Li₄BeN₂ in R3̄m by r²SCAN → volume per atom 9 A^3/atom
FrRbH2Cl4 in I422 by r2SCAN+rVV10 → volume per atom 28 A^3/atom
C₃₂H₂₆O₂ in P1̄ by r2SCAN+rVV10 → principal component of the electric field gradient at the oxygen site 17.2 ×10²¹ V/m², O quadrupolar asymmetry parameter η_Q 0.68, O quadrupolar coupling constant C_Q (absolute value) 10.6 MHz, highest zero-field quadrupole resonance frequency of the O nuclei 2.96 MHz
MgPd₂Zn₂Ga₂ in R3̄m by r²SCAN → reflectance at 450 nm 59 %, reflectance at 550 nm 64 %, reflectance at 633 nm 64 %, reflectance at 650 nm 65 %
BaV2O6 in C2/m by r²SCAN (remark: elastically unstable) → second-order elastic constant C11 14.8 GPa, second-order elastic constant C12 1.8 GPa, second-order elastic constant C13 17.0 GPa, second-order elastic constant C22 124 GPa, second-order elastic constant C23 23.4 GPa, second-order elastic constant C33 47.1 GPa
KBeInF4 in P21/m by r2SCAN+rVV10 → nearest-neighbour bond length d(Be–F) 1.53 Å, nearest-neighbour bond length d(In–F) 2.39 Å, nearest-neighbour bond length d(K–F) 2.60 Å
ErCuSb₂ in P4/nmm by r²SCAN → Fermi-level density of states 0.29 per eV per atom
LiCa₂CuN₂ in P4₂/mnm by r²SCAN → m* of holes parallel to the (001) plane 2.4 m0, hole eff. mass (c direction) 18 m0